Computed values

[DFT (r2SCAN)] GaInTe2 (R-3m): DOS within ~0.4 eV of EF = 0.391 states/eV per atom
[DFT (PBEsol)] Ru3TiO8 (Cmmm), substitutional nitrogen on the oxygen site (site 3 of 3), 1 in every 16 substituted: DOS within ~0.4 eV of EF = 0.566 states/eV per atom
[DFT (PBEsol)] tetragonal Fe2BaAs2 (remark: doubtful): DOS within ~0.4 eV of EF = 0.811 states/eV per atom
[DFT (PBE)] Cu3InO2 (R-3m): DOS within ~0.4 eV of EF = 0.078 states/eV per atom
[rSCAN] SnNi8GeSi6 (Amm2): DOS within ~0.4 eV of EF = 0.297 states/eV per atom
[TPSS] TiHf7C4N4 (Pmm2), substitutional tungsten on the hafnium site (site 5 of 5), 1 in every 14 substituted: DOS within ~0.4 eV of EF = 0.248 states/eV per atom
[optB88-vdW] AlB4N3P2 (Cm), neutral aluminum-on-phosphorus antisite (4-fold site), 30 atoms per supercell: DOS within ~0.4 eV of EF = 0.039 states/eV per atom
[rev-vdW-DF2] Ge2SbGaTe5 (P3m1), substitutional mercury on the antimony site, 1 in every 4 substituted: DOS within ~0.4 eV of EF = 0.367 states/eV per atom
[DFT (r2SCAN)] Zr4C3N (Pm-3m): DOS within ~0.4 eV of EF = 0.199 states/eV per atom
[SCAN] GeSi3C3Sn (P3m1): DOS within ~0.4 eV of EF = 0.119 states/eV per atom
[DFT (r2SCAN)] B20 NiSi (P2_13), neutral carbon in an interstitial position, 32 atoms per supercell: DOS within ~0.4 eV of EF = 0.306 states/eV per atom
[DFT (PBE)] NbP (P6_3/mmc), substitutional oxygen on the phosphorus site, doped with 25% oxygen: DOS within ~0.4 eV of EF = 0.407 states/eV per atom
[DFT (r2SCAN)] AlB2-type NbB2 (P6/mmm): DOS within ~0.4 eV of EF = 0.316 states/eV per atom
[optB88-vdW] Pt3S2Se4 (P3m1), neutral missing platinum atom (site 3 of 3), 36 atoms per supercell: DOS within ~0.4 eV of EF = 0.380 states/eV per atom
[PBE+D3(BJ)] SnReS4 (P-6m2), As substituting for S (next to 3 Re), 1 in 16: DOS within ~0.4 eV of EF = 0.317 states/eV per atom
[DFT (PBEsol)] SnSi7 (P3m1), neutral missing tin atom, 32 atoms per supercell: DOS within ~0.4 eV of EF = 0.212 states/eV per atom
[DFT (PBE)] Al4ZrBaSiGe3 (Pm) (remark: doubtful: the k-mesh, or the interpolation on it, may be too coarse): DOS within ~0.4 eV of EF = 0.382 states/eV per atom
[DFT (PBEsol)] Mo (Im-3m), Pt substituting for Mo, 1 in 32: DOS within ~0.4 eV of EF = 0.698 states/eV per atom
[PBE+D3(BJ)] In3Cd5 (P3m1): DOS within ~0.4 eV of EF = 0.387 states/eV per atom
[DFT (PBEsol)] Al6CuRh (P4/mmm), substitutional germanium on the aluminum site (next to 9 Al and 4 Rh), 1 in every 24 substituted (remark: doubtful): DOS within ~0.4 eV of EF = 0.406 states/eV per atom
[TPSS] Ni3Co3Fe2 (P-4m2), substitutional aluminum on the cobalt site (next to 4 Co, 4 Fe and 4 Ni), doped with 16.7% aluminum: DOS within ~0.4 eV of EF = 0.805 states/eV per atom, spin polarization near EF = -47.32 %, total spin magnetic moment of the cell = 21.43 μB, largest atomic spin magnetic moment = 2.745 μB
[DFT (PBE)] lautite (CuAsS), substitutional lithium on the copper site, 1 in every 8 substituted: DOS within ~0.4 eV of EF = 0.092 states/eV per atom
[DFT-LDA] CsCl-type OsTi, neutral missing osmium atom, 32 atoms per supercell: DOS within ~0.4 eV of EF = 0.305 states/eV per atom
[DFT (PBE)] WSiC2 (P6_3mc): DOS within ~0.4 eV of EF = 0.445 states/eV per atom